1. the reaction SiBr2Cl* → SiBrCl* + Br* on Si/Ti-terminated C54-TiSi2(131) (axes a < b < c): harmonic transition-state theory on r2SCAN+rVV10//rev-vdW-DF2 (remark: the same calculation in rev-vdW-DF2 missed its lab check on barriers; the saddle is mainly another motion than the bond's breaking; further bonds break past the saddle) log10 of the forward rate constant in s⁻¹ (200 °C) 7.4, log10 of the forward rate constant in s⁻¹ (300 °C) 8.3, log10 of the forward rate constant in s⁻¹ (400 °C) 8.8, log10 of the backward rate constant in s⁻¹ (300 °C, per site at unit coverages) -3.6
2. amorphous indium zinc oxide with an atomic In:Zn ratio of 2:1, O atom (neighbours Zn at 1.96 Å (which has 4 O), Zn at 2.01 Å (5 O), In at 2.09 Å (5 O), In at 2.52 Å (6 O)), undefected host, quenched structure no. 2, broadening width 1 eV, energies corrected to reproduce the experimental peak in ZnO: LAK with a full core hole on r2SCAN geometries (remark: not checked against measurements; a learned potential made the glass) peak cross-section of the O K-edge absorption (the only peak) 1.08 Mb
3. interstitial Co in Si-rich a-SiN:H (13 at.% H), charge state +3, averaged over the lowest-energy site in each cell: r2SCAN (remark: this method missed its lab check; the glass is a bond-switching model; charge or spin leaves the guest in some cells; an electronic state is unsure) distance from Co to its nearest atom 1.66 Å
4. monoclinic ZrO₂ [P2₁/c], As on the O site, 4-fold Zr-coordinated O site, mean distance 2.21 Å, total magnetic moment 0 μB for q = +5 and 1 μB for q = +4, metastable configuration for q = +5: HISS (remark: it has rearranged away from the named sites; one charge is never the lowest (negative U); an unsure charge correction; the carrier changes its orbital on the way; one vibration describes it poorly; such barriers missed their lab check, and real ones can be far lower) Marcus capture barrier (electron capture at charge +5) 0.21 eV
5. zinc blende Ge₀.₅Si₀.₅, S on the Ge site, ordered structure, neutral charge state, defect concentration 1×10²⁰ cm⁻³: r2SCAN + T-matrix and Boltzmann transport (remark: this method missed its lab check; rough, as its electronic state depends on the k-points; the real, disordered material conducts heat much less well; rough, as a distortion around the defect is nearly unstable; sensitive to a small gap between the defect's levels) reduction of the lattice thermal conductivity at 300 K 82 %, added thermal resistivity at 300 K 35 m K/kW
6. clean GaN(10-10) but for one Sc atom in the closest like top site not directly bonded to the site, reaction H* + H* → H2(g) (recombinative desorption) at two bonded surface atoms (Ga-H and N-H), 1.32 nm² supercell: ωB97M-V//r2SCAN+rVV10 (remark: not checked against measurements) reaction energy (to the separated products) 2.06 eV, reaction energy (to the adsorbed products, before desorption) 1.81 eV, desorption energy of the gaseous product 0.26 eV
7. Si, Se–S complex (Se_Si–S_Si), lowest-energy configuration for each charge state: r2SCAN lowest principal value of the elastic dipole (positive if it expands the crystal) (charge 0) 0.2 eV, middle principal value of the elastic dipole (positive if it expands the crystal) (charge 0) 0.2 eV, highest principal value of the elastic dipole (positive if it expands the crystal) (charge 0) 5.9 eV
8. the reaction Si2Cl6* → 2 SiCl3* on Ni/Si-terminated NiSi(111) precovered with 6.9 CO per nm², 1.16 nm² cell: r2SCAN+rVV10//rev-vdW-DF2 (remark: the same calculation in rev-vdW-DF2 missed its lab check on clean surfaces' barriers; the surface itself rearranges; only an estimate, as no saddle converged) activation barrier from the adsorbed reactant 2.55 eV, energy of the transition state relative to the gas-phase reactant 1.91 eV
9. decomposition of HCOOH* into CHOH* and O* over Ru(0001) with MeCp preadsorbed at 1.9 × 10¹⁴ cm⁻², supercell area of 1.59 nm²: r2SCAN+rVV10//rev-vdW-DF2 (remark: not checked against measurements; an adsorbed state may be short-lived) reaction energy (each species adsorbed separately) -0.68 eV
10. β-Si₃N₄(0001) slab capped with 6.0 NH₂/nm² and 6.0 NH/nm², etch step (*N)2SiF2 + PF3(g) → (*N)SiF3 + *N(PF2) (PF3 breaking the Si-N back bond; once the site has reacted with 1 HF; the site also has a dative bond to *NH2), cell area 1.50 nm²: r2SCAN+rVV10 (remark: other bonds change too; charges from the smooth valence density) total Bader charge of the atoms that came from the gas (with the products adsorbed) -0.26 e
11. amorphous SiO2 between TiN(001) electrodes with 1.7 more O per nm², Ti atom (bonded to 5 N at 2.11 to 2.16 Å and 1 Si at 2.78 Å; 1.9 Å from the defect's centre; in the electrode's outer plane) at an O vacancy (1.9 Å into the amorphous SiO2 from the electrode's outer plane) in a stack: r2SCAN ΔSCF (remark: atoms' shifts narrowly missed their lab check; one small model of the interface) core-level Ti 2p3/2 binding energy (from the Fermi level, calibrated to one measured line) 455.39 eV, core-level Ti 2p binding-energy shift (relative to the mean line inside the electrode without the defect) 0.29 eV
12. θ-Al2O3 [C2/m], Hf on Al's site next to Si on Al's site, charge -1, spin 1/2, on the Al site with 4 O at a mean 1.77 Å and the Al site with 6 O at a mean 1.93 Å, about Cs symmetry, nucleus: O with 4 Al at 1.81 to 1.99 Å, 4.21 Å from the atom with the most spin, mean of 2 alike: HSE06 isotropic ¹⁷O hyperfine coupling a -20.3 MHz, axial ¹⁷O hyperfine coupling b (A∥ = a + 2b) -1.90 MHz, quadrupole coupling eQVzz/h of ¹⁷O -0.92 MHz, field-gradient asymmetry η 0.19, net spin on the atom (in its Voronoi cell) 0.019 electrons, net s spin on the atom (in its PAW sphere) 0.002 electrons
13. bare monoclinic-phase HfO₂ (001) substrate, Cl atom (bonded to Si; one of 2 alike) of intact adsorbed SiCl4, coverage 0.95 × 10¹⁴ cm⁻²: r2SCAN ΔSCF on r2SCAN+rVV10 geometries (remark: its lab check passed, but had no case like this; the surface is metastable, as it has a lower form; at best metastable, as a reacted form is lower) core-level Cl 2p3/2 binding energy (from the vacuum level of the adsorbate-free surface, calibrated to one measured line) 203.20 eV
14. MoSi₂ [I4/mmm], Pdᵢ diffusion: r2SCAN (remark: not checked against measurements) migration barrier (within the (001) plane) 3.01 eV, upper bound on the migration barrier (in all three dimensions) 3.70 eV
15. aqueous [Hf(C₂O₄)(OH)(H₂O)₄]⁺ ion, pentagonal bipyramidal, singlet, ligand bound by 2 carboxyl O; ligand, in any protonation state: oxalate: ωB97M-V/SMD//B3LYP-D4 with no outer waters lowest Wiberg bond order from Hf to the ligand's carboxyl O 0.51, highest Wiberg bond order from Hf to the ligand's carboxyl O 0.52, Wiberg bond order from Hf to hydroxide 1.08, lowest Wiberg bond order from Hf to water 0.34, highest Wiberg bond order from Hf to water 0.38
16. AlN, O–C complex (O_N–C_N), charge +1, spin 1/2, about C1 symmetry, nucleus: Al with 3 N at 1.86 to 1.89 Å and 1 C at 2.04 Å, 2.04 Å from the atom with the most spin: PBEsol on HSE06 geometries quadrupole coupling eQVzz/h of ²⁷Al 9.07 MHz, net spin on the atom (in its Voronoi cell) 0.074 electrons
17. 2H-MoS₂ (space group P63/mmc) with Te replacing 2.08% of the S atoms (7.7×10²⁰ cm⁻³), bulk layered host at its undoped r2SCAN+rVV10 lattice constants, regularly spaced neutral dopants, without spin-orbit effects: HSE06 on r2SCAN+rVV10 geometries (remark: not checked against measurements) band velocity relative to the undoped band's (corrected for the array's band folding, conduction band, at the level that one electron per dopant would reach) 1.04, spectral weight kept by the unfolded band (conduction band, at the level that one electron per dopant would reach) 86 %, share of the band on Te (conduction band, at the level that one electron per dopant would reach) 1.1 %, share of the band on the replaced atom before doping (conduction band, at the level that one electron per dopant would reach) 0.6 %
18. intact Si–O bond near the amorphous Al₂O₃/amorphous SiO₂ interface, 0.4 Å into the amorphous Al2O3 from interface 1, total charge 0, reaction: Si-O + H2O → Si-OH + H-O: RPBE + transition-state theory with a kT/h prefactor (remark: one path at one site in one model; not checked against measurements) log10 of the zero-point-corrected forward rate per second (at 125 °C) -19.2, log10 of the zero-point-corrected forward rate per second (at 400 °C) -5.9, log10 of the zero-point-corrected reverse rate per second (at 125 °C) -13.7, log10 of the zero-point-corrected reverse rate per second (at 400 °C) -2.6
19. clean GaN(10-10) surface under +1.5% in-plane strain, reaction Ga(CH3)3(g) → Ga(CH3)2* + CH3* (dissociative adsorption; Ga(CH3)2 goes to the N atom and CH3 to the Ga atom) at two bonded surface atoms (bare Ga and bare N), 1.35 nm² supercell: rev-vdW-DF2//r2SCAN+rVV10 (remark: not checked against measurements) adsorption energy before reaction (negative if bound) -1.29 eV, reaction energy (from the separated reactants to the product) -2.24 eV
20. amorphous indium zinc oxide with an atomic In:Zn ratio of 1:3, O atom (bonded to 5 Zn; 3.78 Å from the defect) at an O vacancy (charge 0; the missing O was bonded to 2 In and 1 Zn; nearest metals Zn at 1.2 Å, In at 1.9 Å, In at 2.1 Å, Zn at 3.2 Å and Zn at 3.4 Å): r2SCAN (remark: such values missed their lab check; a learned potential made the glass) quadrupole coupling C_Q of ¹⁷O 2.91 MHz, field-gradient asymmetry η 0.35
21. amorphous gallium zinc oxide with an atomic Ga:Zn ratio of 1:2, O atom (bonded to 1 Ga and 2 Zn; to 2 Ga and 2 Zn without the defect; 2.01 Å from the defect) at an O vacancy (charge +2; the missing O was bonded to 3 Zn; nearest metals Zn at 2.1 Å, Zn at 2.7 Å, Zn at 2.7 Å, Ga at 3.2 Å and Zn at 3.3 Å): HSE06 on r2SCAN geometries (remark: such values missed their lab check; a learned potential made the glass; includes a lasting rearrangement of the glass) quadrupole coupling C_Q of ¹⁷O 5.71 MHz
22. amorphous Ga-Zn oxide (Ga:Zn = 1:1), Zn atom (with a share of the trapped electrons; neighbours O at 1.90, 2.03 and 2.11 Å; nearest metal Ga at 2.43 Å; 2.58 Å from the defect) at an O vacancy holding one H (charge -1; as H on metal; the missing O was bonded to 1 Ga and 3 Zn; nearest metals Zn at 1.7 Å, Zn at 1.9 Å, Ga at 2.2 Å, Zn at 2.6 Å and Ga at 3.2 Å): LAK ΔSCF on r2SCAN geometries (remark: not checked against measurements; a learned potential made the glass; metals trap two of the electrons; without the cell's charged background, about 0.2 eV higher per unit of positive charge) core-level Zn 2p binding-energy shift (relative to its element's mean in the defect-free film) 0.04 eV
23. a shorted capacitor of polar (Pca21) Hf0.5Zr0.5O2 (001) between RuAl(110) electrodes, 8 cation planes thick, ordered alloy, CsCl-type RuAl strained to fit the film, abrupt single-domain model, polarization counted from cubic fluorite, with 1/2 O removed and 1/2 F added for each outermost cation at its top interface, polarized away from the top interface: spin-polarized r2SCAN+rVV10 on geometries relaxed without spin (remark: not checked against measurements; includes any change in the interface's reconstruction) energy change from the stoichiometric interface (relative to O2 and F2 at 0 K, uncorrected) 0.17 eV per O replaced
24. Ge(100)-2×1 surface saturated with H–Ge–Ge–OH dimers, all oriented the same way within a row, C atom (in C4H12NSi; bonded to 3 H and C; one of 2 alike) of the adsorbed product of the step O-H* + SiH2(NEt2)2 → O-SiH2(NEt2)* + HNEt2, coverage 0.78 × 10¹⁴ cm⁻²: HSE06 ΔSCF on r2SCAN+rVV10 geometries (remark: its lab check passed, but had no case like this; the product may have lower forms) core-level C 1s binding energy (from the vacuum level of the adsorbate-free surface, calibrated to one measured line) 289.64 eV